Computed values

| Crystal | Space group | System | Theory | Remark | Result | lab value |
|---|---|---|---|---|---|---|
| Y5AlN6 | Cmmm | - | PET-OMat-S (machine-learned potential) | - | formation energy per atom -1.5 eV/atom | - |
| tetragonal KBaSrLa₃Ca₆ | I4mm, no. 107 | - | optB86b-vdW | doubtful: it includes the strain energy of another functional's geometry | mixing enthalpy with respect to I4mm Ba₂SrLa₃Ca₆ and I4mm K₂SrLa₃Ca₆ 13.91 meV/atom | - |
| Ca2In2S5 | P-3m1 | +1.6% biaxial strain in the (0001) plane | LDA | - | E_strain 3.198 meV/atom; average in-plane stress (σ_xx + σ_yy)/2 (tensile > 0) 1.457 GPa | - |
| hexagonal close-packed Ti | - | +0.5% uniaxial strain parallel to [112̄0] | MACE-MPA-0 (machine-learned potential) | - | frequency of the lowest Γ-point optical mode (negative values denote imaginary frequencies) 109.8 cm-1 | - |
| trigonal Sn₂TiS₃Se₃ | P3m1, no. 156 | under 2 GPa pressure | rVV10 | - | volume 23 Å³/atom | - |
| monoclinic IBr | P2₁/c, no. 14 | under 4 GPa pressure | rVV10 | - | unit-cell edge length a 11.54 Å; b-axis lattice constant 3.971 Å; lattice parameter c 12.68 Å; volumetric mass density 5.537 g/cc; mean distance to the closest neighbouring atom 2.701 Å; smallest first-neighbour distance of iodine 2.628 Å | IBr (orthorhombic, Cmc21) at ambient pressure: density 4.416 g/cm³ (279 K) |
| tetragonal FePt₂Ni | P4/mmm, no. 123 | +0.5% (001) biaxial strain | PBEsol+DMFT | - | largest lasting magnetic moment of any d shell in the paramagnetic regime 2.825 Bohr magnetons; maximum instantaneous local moment of a d shell 2.987 Bohr magnetons | - |
| rhombohedral NaYSSe | R3m, no. 160 | - | PBEsol | - | volume 23 Å³/atom | - |
| monoclinic TlNbO₄ | P2/c, no. 13 | - | SevenNet-0+D3(BJ) (machine-learned potential) | - | VRH shear modulus G 36.47 GPa; Young's modulus (Voigt–Reuss–Hill average) 100.2 GPa; ν (Hill average) 0.373; polycrystalline longitudinal elastic wave velocity v_l 4.828 km s⁻¹; transverse wave speed c_T in a polycrystalline solid 2.172 km s⁻¹; Debye temperature from elastic wave velocities 310.7 K | - |
| tetragonal Ti₂Pt₂GaSb | I4̄2d, no. 122 | - | r²SCAN | - | volume 19 Å³/atom | - |
| TaNb4N5 | Amm2 | on the lattice of TaW4N5 | r²SCAN+SOC | - | calculated VBM–CBM gap 0.0 eV | - |
| WMoSiGe3 | Cm | - | PBEsol | - | formation energy per atom -0.2 eV/atom | - |
| rhombohedral SnCdHg₃S₅ | R3m, no. 160 | - | r²SCAN | doubtful | hole effective mass (harmonic mean over directions) 1.113 m_0 | - |
| rhombohedral Sc₃In₂Al₂N₇ | R3̄m, no. 166 | +2% (0001) biaxial strain, out-of-plane dimension fixed | PET-OMat-S (machine-learned potential) | - | frequency of the lowest Γ-point optical mode (negative values denote imaginary frequencies) 67.36 cm-1 | - |
| L10 FePt | P4/mmm | on the lattice of RuPt | SevenNet-0 (machine-learned potential) | - | frequency of the lowest Γ-point optical mode (negative values denote imaginary frequencies) 78.52 cm-1 | - |
| monoclinic Ge₂P₃N | P2₁, no. 4 | - | SCAN+rVV10 | - | calculated VBM–CBM gap 0.0 eV | - |
| rhombohedral ordered Sc₀.₂In₀.₆Al₀.₂N | R3m, no. 160 | +2% uniaxial strain parallel to [11̄00] | r²SCAN+D3(BJ) | - | calculated smallest valence-to-conduction band gap at the same k-point 0.790 eV | - |
| Sr3Mg2CoO6 | C2 | - | BLYP+U+SOC | - | largest on-site spin moment 2.590 Bohr magnetons; maximum absolute site-resolved orbital moment m_orb 0.141 Bohr magnetons | - |
| monoclinic LaPd₂Sn₂ | C2/m, no. 12 | - | r²SCAN | - | average DOS within approximately ±0.2 eV of the Fermi level 0.512 states/eV per atom; free-carrier plasma energy averaged over all directions 5.164 eV; ρ_0λ averaged over transport directions 12.99 10⁻¹⁶ Ω m² | - |
| orthorhombic ordered Cd₀.₇₅Zn₀.₂₅Te₀.₇₅S₀.₂₅ | Pmm2, no. 25 | under uniaxial strain of +2% in the [001] direction, other dimensions fixed | PBEsol | - | frequency of the lowest Γ-point optical mode (negative values denote imaginary frequencies) 31.59 cm-1 | - |
| rhombohedral C₂BiSbO₆ | R3m, no. 160 | - | r²SCAN+rVV10 | doubtful: the cell and its end members may not have kept one structure | mixing enthalpy with respect to R3̄m CBiO₃ and R3̄m CSbO₃ 0.285 meV/atom | - |
| orthorhombic YSn | Cmcm, no. 63 | - | SevenNet-l3i5 (machine-learned potential) | without LO-TO splitting | highest optical phonon frequency at Γ 154 cm-1 | - |
| YSc2In2N5 | Cm | - | r²SCAN | - | electron effective mass m* 0.48 m_0 | - |
| tetragonal ScZrN₂ | P4/mmm, no. 123 | - | HISS | - | frequency of the lowest Γ-point optical mode (negative values denote imaginary frequencies) 258.6 cm-1 | - |
| tetragonal Hf₂Ta₂CN₃ | P4mm, no. 99 | - | optB88-vdW | - | volume 11 Å³/atom | - |
| trigonal HfPt₃S₈ | P3̄m1, no. 164 | - | r²SCAN | doubtful: it includes the strain energy of another functional's geometry | formation energy per atom -0.8 eV/atom | - |
| LaFClI | R3m | - | PBEsol+D3(BJ) | - | formation energy per atom -3.0 eV/atom | - |
| trigonal AcScTeO₆ | P312, no. 149 | - | LMBJ | - | electron effective mass m* 0.90 m_0 | - |
| NbCu2Al3 | P4/mmm | - | PBEsol | - | formation energy per atom -0.2 eV/atom | - |
| trigonal SnPtS₃Te | P3m1, no. 156 | - | HISS | - | calculated VBM–CBM gap 0.0 eV | - |
| hexagonal Hf₃Si₅ | P6̄2m, no. 189 | - | MACE-MPA-0 (machine-learned potential) | without LO-TO splitting | highest optical phonon frequency at Γ 373 cm-1 | - |
| HgI2-type ZnCl₂ | - | - | HISS | - | calculated VBM–CBM gap 6.1 eV | - |